When m-HfO2 is calculated with DFT-PBEsol, the energy relative to the fluorite structure is -69.46 meV/atom.